Computed values

At the DFT-PBE level, monoclinic MoW3Ge3Si5 (Cm) shows an electronic DOS in a window of about ±0.4 eV centered on the Fermi energy of 0.182 states/eV per atom. At the DFT-PBE level, the neutral Si vacancy (site 3 of 5) in orthorhombic Ni2Co2Si7Ge (Fmm2) (periodic cell with 24 atoms) shows an electronic DOS in a window of about ±0.4 eV centered on the Fermi energy of 0.339 states/eV per atom. At the r2SCAN+rVV10 level, a Bi substitutional on Te (site 6 of 8) in monoclinic ordered W0.75Mo0.25Te2 (Pm) (12.5% Bi doping) shows an electronic DOS in a window of about ±0.4 eV centered on the Fermi energy of 0.333 states/eV per atom. According to DFT-PBEsol, cubic CdLi3 (Fm-3m) has an electronic DOS in a window of about ±0.4 eV centered on the Fermi energy of 0.425 states/eV per atom. At the DFT-PBE level, NbSiC2 (R3m) shows an electronic DOS in a window of about ±0.4 eV centered on the Fermi energy of 0.397 states/eV per atom. At the DFT-PBE level, the neutral Ag vacancy (next to 4 Ag, 4 Ni and 4 Sn) in orthorhombic Sn2Ni2CuAg3 (Amm2) (periodic cell with 32 atoms) shows an electronic DOS in a window of about ±0.4 eV centered on the Fermi energy of 0.515 states/eV per atom. At the WC level, cubic AlPdHf (F-43m) (remark: doubtful) shows an electronic DOS in a window of about ±0.4 eV centered on the Fermi energy of 1.124 states/eV per atom. At the DFT-PBE level, trigonal Ag3Co7Rh2 (P3m1) shows an electronic DOS in a window of about ±0.4 eV centered on the Fermi energy of 0.982 states/eV per atom, an electron spin polarization in an energy window around E_F of -44.13 % and a maximum local spin moment of 1.828 μ_B. At the DFT-PBEsol level, a neutral Pt vacancy in L11 PtCu (R-3m) (32-atom cell) shows an electronic DOS in a window of about ±0.4 eV centered on the Fermi energy of 0.557 states/eV per atom. According to optB86b-vdW, a P substitutional on S (next to 1 Mo and 2 Ta) in a sheet of MoTaS4 (6.25% P doping) has an electronic DOS in a window of about ±0.4 eV centered on the Fermi energy of 0.498 states/eV per atom. According to DFT-r2SCAN, a neutral Cr antisite on the Mo site (site 1 of 2) in hexagonal CrMo3N4 (P-6m2) (periodic cell with 32 atoms) (remark: doubtful) has an electronic DOS in a window of about ±0.4 eV centered on the Fermi energy of 0.553 states/eV per atom. At the DFT-PBEsol level, monoclinic Co6IrPd3 (Pm) shows an electronic DOS in a window of about ±0.4 eV centered on the Fermi energy of 1.129 states/eV per atom, an electron spin polarization in an energy window around E_F of -52.22 %, a maximum local spin moment of 1.900 μ_B and an enthalpy of mixing ΔH_mix from the R-3m end members Ir2Co3 and Pd2Co3 of 14.65 meV atom⁻¹. At the DFT-PBEsol level, a neutral Sn antisite on the Si site in trigonal Sn2SiGe3 (P3m1) (periodic cell with 24 atoms) shows an electronic DOS in a window of about ±0.4 eV centered on the Fermi energy of 0.084 states/eV per atom. At the vdW-DF-cx level, MgZn2-type Ru2Sc shows an electronic DOS in a window of about ±0.4 eV centered on the Fermi energy of 1.056 states/eV per atom. At the DFT-PBEsol level, a Ge substitutional on Si (next to 3 Co, 1 Ni and 6 Si) in trigonal Ni2CoSi6 (P-3m1) (1-in-24 replacement) shows an electronic DOS in a window of about ±0.4 eV centered on the Fermi energy of 0.217 states/eV per atom. At the DFT-r2SCAN level, tetragonal Ni2PdFe (P4/mmm) shows an electronic DOS in a window of about ±0.4 eV centered on the Fermi energy of 0.659 states/eV per atom, an electron spin polarization in an energy window around E_F of -60.15 % and a maximum local spin moment of 3.308 μ_B. According to DFT-PBEsol, the neutral Pd vacancy (next to 2 Pd, 2 Pt and 6 Si) in monoclinic Pd2PtIrSi4 (Pm) (periodic cell with 32 atoms) has an electronic DOS in a window of about ±0.4 eV centered on the Fermi energy of 0.234 states/eV per atom. According to DFT-PBEsol, an In substitutional on Sn (site 3 of 4) in orthorhombic SnGeSi (Pmm2) (12.5% In doping) has an electronic DOS in a window of about ±0.4 eV centered on the Fermi energy of 0.113 states/eV per atom. According to DFT-PBEsol, trigonal InAsCrO6 (P312) has an electronic DOS in a window of about ±0.4 eV centered on the Fermi energy of 0.294 states/eV per atom, an electron spin polarization in an energy window around E_F of 99.80 % and a maximum local spin moment of 2.103 μ_B. According to DFT (LDA), Ru2B3 (P63/mmc) has an electronic DOS in a window of about ±0.4 eV centered on the Fermi energy of 0.213 states/eV per atom. According to DFT-PBE, trigonal ordered Ta0.5Nb0.5C (P-3m1) has an electronic DOS in a window of about ±0.4 eV centered on the Fermi energy of 0.337 states/eV per atom. According to rev-vdW-DF2, a neutral F interstitial in hexagonal MoTiTe4 (P-6m2) (biaxially strained by +1.5% in the (0001) plane, cell of 24 atoms) has an electronic DOS in a window of about ±0.4 eV centered on the Fermi energy of 0.413 states/eV per atom. According to DFT-PBE, orthorhombic Fe3C (triiron carbide) (Pnma) has an electronic DOS in a window of about ±0.4 eV centered on the Fermi energy of 0.928 states/eV per atom, an electron spin polarization in an energy window around E_F of -7.20 % and a maximum local spin moment of 1.858 μ_B. According to DFT-PBEsol, CdCuO2 (P3m1) has an electronic DOS in a window of about ±0.4 eV centered on the Fermi energy of 0.581 states/eV per atom, an electron spin polarization in an energy window around E_F of -35.42 % and a maximum local spin moment of 0.514 μ_B.